DFT results

Fe1 Pb1 (space group P6/mmm) / LDA / cell volume per atom: 18.1 Å³/atom